compound & case & method & result \\
\hline
hexagonal gallium nitride & Hg dopant on a Ga site (Hg_{Ga}), charge 0, spin 1/2, about Cs symmetry, nucleus: N with 3 Ga at 1.90 to 1.92 Å and 1 Hg at 2.18 Å, 3.59 Å from the atom with the most spin, mean of 2 alike & HSE06 & ¹⁴N isotropic hyperfine coupling constant 1.44 MHz; ¹⁴N dipolar HFCC A_dip (A∥ = A_iso + 2A_dip) 3.01 MHz; ¹⁴N NQCC 0.54 MHz; asymmetry parameter η 0.39; Voronoi spin population of the atom 0.053 electrons; s contribution to the site's PAW-sphere spin magnetisation 0.001 electrons \\
w-aluminum nitride & pair made of a B dopant on an Al site and a vacant N site (B_{Al}–Va_{N}), charge +2, spin 1/2, about Cs symmetry, nucleus: N with 4 Al at 1.85 to 1.92 Å, 1.85 Å from the atom with the most spin, mean of 2 alike & PBEsol on HSE06 geometries & ¹⁴N isotropic hyperfine coupling constant 5.56 MHz; ¹⁴N dipolar HFCC A_dip (A∥ = A_iso + 2A_dip) 1.47 MHz; ¹⁴N NQCC 0.53 MHz; Voronoi spin population of the atom 0.029 electrons \\